bare Si(100)-p(2×2) surface with asymmetric dimers, one impact of a neutral 25 eV H atom, perpendicular incidence, nominal impact point 0.1 Å from the topmost Si, incidence axis 0.10 Å from Si in the top layer and 1.82 Å from Si 1.4 Å below that layer, Ts = 0 K; PBEsol molecular dynamics (remark: not checked against measurements; the pseudopotentials make the closest collision's repulsion too low; one trajectory, not a mean); greatest depth of the H (below the host's highest atom, negative above it) -0.63 Å; greatest recoil energy of any of the slab's atoms 3.64 eV
amorphous SiO2 with 1.4 free OH per nm², one impact of a neutral 25 eV H atom, incident along the normal, aimed at a point 0.1 Å from the highest Si atom, on a line that passes 1.28 Å from O at the top and 1.96 Å from H 0.1 Å above the top, slab at 0 K; r²SCAN molecular dynamics (remark: the pseudopotentials make the closest collision's repulsion too low; one trajectory, not a mean; a learned potential made the glass); greatest depth of the H (below the host's highest atom, negative above it) 0.28 Å; closest approach of the projectile to any H atom 1.98 Å; closest approach of the projectile to any O atom 1.31 Å; closest approach of the projectile to any Si atom 0.71 Å; greatest recoil energy of any of the slab's O atoms 1.07 eV; greatest recoil energy of any of the slab's Si atoms 2.64 eV
bare monoclinic HfO2(-111), one impact of a neutral 25 eV H atom, incident along the normal, aimed at a point 0.1 Å from the highest Hf atom, on a line that passes 1.69 Å from O at the top and 0.10 Å from Hf 0.9 Å below the top, slab at 0 K; PBEsol molecular dynamics (remark: not checked against measurements; one trajectory, not a mean); greatest depth of the H (below the host's highest atom, negative above it) 0.07 Å; greatest recoil energy of any of the slab's atoms 0.55 eV
bare Ru(0001) slab, one impact of a neutral 25 eV H atom, perpendicular incidence, nominal impact point 0.1 Å from the topmost Ru, incidence axis 0.10 Å from Ru in the top layer and 1.48 Å from Ru 2.0 Å below that layer, Ts = 0 K; r²SCAN molecular dynamics (remark: the pseudopotentials make the closest collision's repulsion too high; one trajectory, not a mean; leaves out the loss to the electrons, which may be larger); greatest depth of the H (below the host's highest atom, negative above it) -0.76 Å; closest approach of the projectile to any Ru atom 0.77 Å; greatest recoil energy of any of the slab's Ru atoms 0.97 eV